formula; space group; case; functional; remark; result; expt.
Y2Se2Te; No. 71; -; PET-OMAD-S+D3(BJ) (machine-learned potential); -; energy of formation -1.7 eV per atom; -
Sb2O3; No. 114; -; DFT-PBEsol; -; calculated band gap 1.9 eV; Sb2O3 (senarmontite, Fd-3m): band gap 4.2 eV
GaGeP; No. 156; -; optPBE-vdW; -; calculated band gap 0.5 eV; -
MgCd3S3Se; P3m1; +2.4% biaxial strain in the (0001) plane; DFT-r2SCAN; -; static permittivity 9; -
HfRh2Cu; No. 123; -; PET-OMat-S (machine-learned potential); -; "elastic constant C44 104.5 GPa; Poisson's ratio (Hill average) 0.329; longitudinal speed of sound in a polycrystal 4.732 km/s; transverse speed of sound in a polycrystal 2.390 km/s; elastic Debye temperature 324.5 K"; -
MgLuCuP2; No. 156; -; DFT-r2SCAN; doubtful: the gap is so narrow that the bands may be inverted; mean electron mass 0.39 electron masses; -
ZrRuNiAl; No. 216; -; DFT-r2SCAN; -; "elastic constant C44 84.80 GPa; Poisson's ratio (Hill average) 0.373; longitudinal speed of sound in a polycrystal 5.660 km/s; transverse speed of sound in a polycrystal 2.544 km/s; elastic Debye temperature 347.8 K"; -
PdCu; P-6m2; -; DFT (LDA); -; "density of states within about 0.2 eV of the Fermi level 0.498 states/eV per atom; mean Fermi velocity 6.184 10⁵ m/s"; -